DFT results

crystal	system	functional	remark	result
Cl at the fcc Cu Σ5 (210)[001] symmetric tilt GB	one solute per 0.86 nm² of boundary area	RPBE	only its sign in r2SCAN was checked against measurements	Rice-Wang change in the work of separation per solute atom (negative if embrittling) (solute at its most stable site on either fracture surface) -2.70 eV
Re at the Σ3 (110) twist grain boundary in bcc Mo	one solute atom per 0.84 nm²	DFT (r2SCAN)	only its sign was checked against measurements	Rice-Wang change in the work of separation per solute atom (negative if embrittling) (solute at its most stable site on either fracture surface) 0.14 eV; change in the work of separation per area (solute at its most stable site on either fracture surface) 0.03 J/m²